Task: estimate the PBEsol on HSE06 geometries result for Hf on Zr's site next to Nb on Zr's site in monoclinic ZrO2 (P21/c) (charge -1, spin 1, about C1 symmetry, nucleus: Nb with 7 O at 2.11 to 2.28 Å, part of the defect and with the most spin) (remark: not checked against measurements; the sign means little, as η is near 1).
Answer: quadrupole coupling eQVzz/h of ⁹³Nb 38.3 MHz

Q: What does DD-PBE0 on HSE06 geometries give for the C_O-Nb_Hf associate in monoclinic HfO2 (P21/c, #14) (charge -2, spin 1/2, on the O site with 4 Hf at a mean 2.20 Å, about C1 symmetry, nucleus: Nb with 1 C at 1.99 Å and 6 O at 2.10 to 2.36 Å, part of the defect and with the most spin) (remark: not checked against measurements)?
A: The quadrupole coupling eQVzz/h of ⁹³Nb is 99.2 MHz.